DFT-PBEsol predicts that a Hf substitutional on Al (Hf_Al) (site 2 of 2) in strontium dialuminate (C2/c, no. 15) (1 out of 8) has a net spin magnetic moment per cell of 0.944 Bohr magnetons and a largest on-site spin moment of 0.092 Bohr magnetons.

vdW-DF2 gives a Ni substitutional on Ti (Ni_Ti) in LiNbO3-type zinc metatitanate (R3c, no. 161) (1 out of 8) (remark: doubtful: it includes the strain energy of another functional's geometry) an energy of substitution of 8.18 eV.

r²SCAN+D4 gives an Au substitutional on Hg (Au_Hg) in Hg3AsS4Br (P63mc, no. 186) (1 out of 12) (remark: doubtful) an energy of substitution of 1.45 eV.

GW (G₀W₀@HSE06) gives LiAg2SbSe4 (I-4) (remark: doubtful) a calculated width of the largest electronic gap close to E_F of 1.280 eV.

hybrid DFT (HSE06) predicts that the Ag2Ba2AsSb (11-20) surface (P-6m2, no. 187) (4.7 Å slab) has a calculated VBM–CBM gap of 1.38 eV.

DFT (r2SCAN) gives the FeVTa2 (110) surface (Fm-3m, no. 225) (6.5 Å slab) a D(E) averaged from about 0.2 eV below to about 0.2 eV above E_F of 1.177 states/eV per atom.

LDA (VWN) gives a Sc substitutional on Ti (Sc_Ti) in rock-salt titanium mononitride (Fm-3m, no. 225) (6.25% Sc doping) a D(E) averaged from about 0.4 eV below to about 0.4 eV above E_F of 0.402 states/eV per atom.

DFT (r2SCAN) gives the AlCu6Co (11-20) surface (R-3m, no. 166) (4.0 Å slab) a specific surface energy of 1.64 J/m^2.

r²SCAN+rVV10+SOC predicts that a neutral S vacancy (site 2 of 5) in Hf2Zr2S5Te3 (P1) (24-atom cell, from the pure elements) (remark: doubtful: it includes the strain energy of another functional's geometry) has an energy of formation of 4.30 eV.

hybrid DFT (HSE06) gives a neutral Al antisite on the Ti site (Al_Ti) in Al2PdPt2MnTi2 (P-4m2, no. 115) (32-atom simulation cell) a D(E) averaged from about 0.4 eV below to about 0.4 eV above E_F of 0.323 states/eV per atom.

hybrid DFT (HSE06) gives a slab model of the (010) surface of Zn2ZrSc (~14 Å thick ({110} of the parent cubic lattice), outermost Sc replaced by Y) a calculated VBM–CBM gap of 0.00 eV.

BLYP gives Pt8Hf (I4/mmm, no. 139) a D(E) averaged from about 0.4 eV below to about 0.4 eV above E_F of 0.857 states/eV per atom.

PET-OMat-S (machine-learned potential) gives a Ge substitutional on Ni (Ge_Ni) in CuAl2-type NiTa2 (I4/mcm, no. 140) (1 out of 8) an energy of substitution of -0.25 eV.

DFT (r2SCAN) predicts that Ni2CuPt6WMo2 (Cmmm, no. 65) has a mean nearest-neighbour (NN) distance of nickel for a coordination number of 12 of 2.682 Å.

HISS+SOC predicts that the Al2Ga2P3As (11-20) surface (P3m1, no. 156) (9.7 Å slab) has a calculated VBM–CBM gap of 2.53 eV.

r²SCAN+D3(BJ)-ATM predicts that a P substitutional on S (P_S) (site 3 of 4) in ZnCd6S4Se3 (R3m, no. 160) (1 out of 12) (remark: doubtful: it includes the strain energy of another functional's geometry) has an energy of substitution of 2.68 eV.

DFT (r2SCAN) predicts that the Pt2RhB (100) surface (Pmmn, no. 59) (5.6 Å slab) (remark: doubtful: the cells may differ in a second way, such as a distortion that only some of them made, so their differences needn't come from the stated change) has a specific surface energy of 1.86 J/m^2.

DFT-PBEsol gives Sn2Ag4Ba3 (C2/m, no. 12) a bulk modulus B of 38 GPa.

DFT (r2SCAN) gives SnAg2STe2 (Cmc21, no. 36) an average volume per atom of 30.1 Å^3/atom.

r²SCAN+D4 predicts that a neutral Te antisite on the Zn site (Te_Zn) (site 2 of 4) in Zn2Cd2Se3Te (Pm, no. 6) (32-atom cell, chemical potentials of the pure elements) (remark: doubtful: it includes the strain energy of another functional's geometry) has an energy of formation of 3.19 eV.

HISS predicts that AgMo5 (P2/m, no. 10) has a D(E) averaged from about 0.2 eV below to about 0.2 eV above E_F of 0.415 states/eV per atom.

r²SCAN+rVV10 gives Sn3Ni3Au (Cm, no. 8) a D(E) averaged from about 0.2 eV below to about 0.2 eV above E_F of 0.441 states/eV per atom.

v2-sregTM predicts that Mo2Zr3HfGe4 (Amm2, no. 38) has a D(E) averaged from about 0.4 eV below to about 0.4 eV above E_F of 0.365 states/eV per atom.

BEEF-vdW gives the La2Ca3 (11-20) surface (R-3m, no. 166) (5.6 Å slab) an E_vac − E_F of 2.95 eV.